DFT results

Calculations on monoclinic ordered BaCu2Te1.25Se0.75 in Pm with DFT (PBEsol) yield a formation energy per atom of -0.78 eV atom⁻¹.
Calculations on monoclinic Nb2Te3 (niobium telluride) in C2/m with r2SCAN meta-GGA (remark: doubtful: it includes the strain energy of another functional's geometry) yield a formation energy per atom of -0.50 eV atom⁻¹.
With PET-OMat-S (machine-learned potential), we obtain for monoclinic BaPtAuBiSb in P2_1/m a formation energy per atom of -0.67 eV atom⁻¹.
With SevenNet-l3i5 (machine-learned potential), we obtain for trigonal Co2NiTe6 (cobalt nickel telluride) in P-31m (remark: doubtful: it includes the strain energy of another functional's geometry) a formation energy per atom of -0.24 eV atom⁻¹.